[r²SCAN] Ag2ScAl [Fm-3m] (remark: not checked against measurements): total Fermi surface area, summed over both spins = 21.6 Å⁻², average carrier speed at the Fermi level = 6.79 ×10⁵ m/s, density of states at the Fermi level = 0.385 states/(eV atom)
[r2SCAN+SOC] Re2C [#194] (remark: not checked against measurements): total Fermi surface area, summed over both spins = 27.5 Å⁻², average carrier speed at the Fermi level = 8.31 ×10⁵ m/s, density of states at the Fermi level = 0.237 states/(eV atom)
[r2SCAN+SOC] L12 ScPd3 [Pm-3m] (remark: not checked against measurements): total Fermi surface area, summed over both spins = 25.2 Å⁻², average carrier speed at the Fermi level = 5.63 ×10⁵ m/s, density of states at the Fermi level = 0.612 states/(eV atom)
[LAK] CuS2 (copper disulfide) [#58] (remark: not checked against measurements): total Fermi surface area, summed over both spins = 24.9 Å⁻², average carrier speed at the Fermi level = 5.99 ×10⁵ m/s, density of states at the Fermi level = 0.434 states/(eV atom)
[r²SCAN] Li2PtIn [F-43m] (remark: not checked against measurements): total Fermi surface area, summed over both spins = 32.3 Å⁻², average carrier speed at the Fermi level = 10.0 ×10⁵ m/s, density of states at the Fermi level = 0.339 states/(eV atom)
[RPBE] W [Im-3m] (remark: not checked against measurements): total Fermi surface area, summed over both spins = 35.0 Å⁻², average carrier speed at the Fermi level = 9.49 ×10⁵ m/s, density of states at the Fermi level = 0.425 states/(eV atom)
[r2SCAN+SOC] Ti2PbC [P63/mmc] (remark: not checked against measurements): total Fermi surface area, summed over both spins = 22.7 Å⁻², average carrier speed at the Fermi level = 4.91 ×10⁵ m/s, density of states at the Fermi level = 0.523 states/(eV atom)
[LAK] LiRuIn2 [Fm-3m] (remark: not checked against measurements): total Fermi surface area, summed over both spins = 30.9 Å⁻², average carrier speed at the Fermi level = 7.51 ×10⁵ m/s, density of states at the Fermi level = 0.476 states/(eV atom)
[GGA-PBEsol] L12 NbZn3 [Pm-3m] (remark: not checked against measurements): total Fermi surface area, summed over both spins = 20.8 Å⁻², average carrier speed at the Fermi level = 6.31 ×10⁵ m/s, density of states at the Fermi level = 0.332 states/(eV atom)
[HSE06] hexagonal niobium diboride (remark: not checked against measurements): total Fermi surface area, summed over both spins = 50.7 Å⁻², average carrier speed at the Fermi level = 10.3 ×10⁵ m/s, density of states at the Fermi level = 0.295 states/(eV atom)
[HSE06] CaPt2Ge2 [P4/nmm] (remark: not checked against measurements; the lattice has imaginary phonons at 295 K in one or more functionals): total Fermi surface area, summed over both spins = 22.6 Å⁻², average carrier speed at the Fermi level = 7.67 ×10⁵ m/s, density of states at the Fermi level = 0.354 states/(eV atom)
[r2SCAN+SOC] hexagonal vanadium diboride (remark: not checked against measurements): total Fermi surface area, summed over both spins = 42.1 Å⁻², average carrier speed at the Fermi level = 5.64 ×10⁵ m/s, density of states at the Fermi level = 0.403 states/(eV atom)
[r2SCAN+SOC] Al2Ti [#65], a < b setting (remark: not checked against measurements): total Fermi surface area, summed over both spins = 16.3 Å⁻², average carrier speed at the Fermi level = 4.96 ×10⁵ m/s, density of states at the Fermi level = 0.363 states/(eV atom)
[r2SCAN+SOC] ZrNi2Si2 [#139] (remark: not checked against measurements): total Fermi surface area, summed over both spins = 31.5 Å⁻², average carrier speed at the Fermi level = 5.61 ×10⁵ m/s, density of states at the Fermi level = 0.512 states/(eV atom)
[r²SCAN] hcp Re [P63/mmc] (remark: not checked against measurements; the lattice has imaginary phonons at 295 K in one or more functionals): total Fermi surface area, summed over both spins = 50.6 Å⁻², average carrier speed at the Fermi level = 7.22 ×10⁵ m/s, density of states at the Fermi level = 0.705 states/(eV atom)
[r²SCAN] HfIr3 [Pm-3m] (remark: not checked against measurements): total Fermi surface area, summed over both spins = 36.2 Å⁻², average carrier speed at the Fermi level = 6.28 ×10⁵ m/s, density of states at the Fermi level = 0.667 states/(eV atom)
[r²SCAN] LuRh3B2 [#191] (remark: not checked against measurements): total Fermi surface area, summed over both spins = 24.3 Å⁻², average carrier speed at the Fermi level = 6.29 ×10⁵ m/s, density of states at the Fermi level = 0.346 states/(eV atom)
[GGA-PBEsol] cubic Laves phase Al2Lu (remark: not checked against measurements): total Fermi surface area, summed over both spins = 22.0 Å⁻², average carrier speed at the Fermi level = 4.96 ×10⁵ m/s, density of states at the Fermi level = 0.642 states/(eV atom)
[HSE06] NaCl-type yttrium monosulfide (remark: not checked against measurements): total Fermi surface area, summed over both spins = 30.4 Å⁻², average carrier speed at the Fermi level = 10.7 ×10⁵ m/s, density of states at the Fermi level = 0.416 states/(eV atom)
[RPBE] D022-TiGa3 (remark: not checked against measurements): total Fermi surface area, summed over both spins = 20.6 Å⁻², average carrier speed at the Fermi level = 6.04 ×10⁵ m/s, density of states at the Fermi level = 0.374 states/(eV atom)
[r²SCAN] AlB2-type scandium diboride [#191] (remark: not checked against measurements): total Fermi surface area, summed over both spins = 28.9 Å⁻², average carrier speed at the Fermi level = 6.71 ×10⁵ m/s, density of states at the Fermi level = 0.282 states/(eV atom)
[r2SCAN+SOC] CsCl-type MgRh (remark: not checked against measurements): total Fermi surface area, summed over both spins = 39.3 Å⁻², average carrier speed at the Fermi level = 8.07 ×10⁵ m/s, density of states at the Fermi level = 0.452 states/(eV atom)
[r²SCAN] C40 niobium disilicide [#180] (remark: not checked against measurements): total Fermi surface area, summed over both spins = 15.1 Å⁻², average carrier speed at the Fermi level = 4.92 ×10⁵ m/s, density of states at the Fermi level = 0.331 states/(eV atom)
[RPBE] rock salt tin arsenide (remark: not checked against measurements): total Fermi surface area, summed over both spins = 31.1 Å⁻², average carrier speed at the Fermi level = 14.2 ×10⁵ m/s, density of states at the Fermi level = 0.344 states/(eV atom)